Calculated properties

one Re atom on a free-standing trigonal-prismatic (1H) MoTe2 monolayer missing one Te atom from its upper face by RPBE on r2SCAN+rVV10 geometries (remark: not checked against measurements; the top is a crossing of two electronic states; from below, a trap on the path costs more to leave; assumes that the spin changes freely; this method shows no barrier at that structure) -> penetration barrier from below, relative to the landing site -0.15 eV
H3O⁺-mediated Si–O bond hydrolysis in Si(OH)2F–OSi(OH)3 (SiO2 cluster model) in aqueous solution, 6 further explicit waters, etchant at 1 mol/L, associative path by ωB97M-V/C-PCM//B3LYP-D4 (remark: this method missed its lab check; probably too high, as the hydronium must stay beside the bond) -> Gibbs free energy of the reactant complex relative to the separated reactants at 25 °C 13.1 kJ mol⁻¹, G_rel of the Si–O bond-forming, H-transfer transition state TS1 (25 °C, zero at separated reactants) 72.0 kJ mol⁻¹, free energy of intermediate 1 (adduct) at 25 °C with respect to the separated reactants 53.3 kJ mol⁻¹, relative Gibbs energy of TS2 (hydrogen transfer, 25 °C, separated reactants as zero) 63.2 kJ mol⁻¹, ΔG(separated reactants → adduct Int2) at 25 °C 60.2 kJ mol⁻¹, ΔG(TS3, Si–O cleavage) vs. separated reactants at 25 °C 60.0 kJ mol⁻¹
α-cristobalite SiO2(101) slab with 4.9 single Si–OH groups per square nanometer of surface, reaction O-SiMeCl2* + NH3 → O-SiMeCl(NH2)* + HCl (co-reactant's ligand exchange; following O-H* + SiMeCl3 → O-SiMeCl2* + HCl; the grafted Si is bonded to one O of the surface), 1.63 nm² cell by transition-state theory on r2SCAN+rVV10 (remark: this method missed its lab check on barriers; the products lie above the transition state) -> log_10 r for barrier crossing from the gas phase (r in s⁻¹ per unoccupied site, p = 1 Torr, T = 100 °C) -0.1, log_10 r for barrier crossing from the gas phase (r in s⁻¹ per unoccupied site, p = 1 Torr, T = 200 °C) 0.1, log_10 r for barrier crossing from the gas phase (r in s⁻¹ per unoccupied site, p = 1 Torr, T = 300 °C) 0.2, log_10 r for barrier crossing from the gas phase (r in s⁻¹ per unoccupied site, p = 1 Torr, T = 400 °C) 0.3, log10 k for the surface reaction of the adsorbed reactant (k in s⁻¹, 100 °C) 0.7, log10 k for the surface reaction of the adsorbed reactant (k in s⁻¹, 200 °C) 2.8
A-type La2O3, Si_La–O_i center, charge -1, on the O site with 4 La at 2.37 to 2.45 Å by r²SCAN -> average Bader charge of 3 O atoms 3.9 Å from the defect center -1.38 e, net Bader charge of one lanthanum atom located 4.4 Å from the centre of the defect 2.11 e, net Bader charge of one lanthanum atom located 4.6 Å from the centre of the defect 2.12 e, net Bader charge of one lanthanum atom located 4.7 Å from the centre of the defect 2.12 e, net Bader charge of one lanthanum atom located 4.9 Å from the centre of the defect 2.08 e, net Bader charge of one oxygen atom located 5.2 Å from the centre of the defect -1.35 e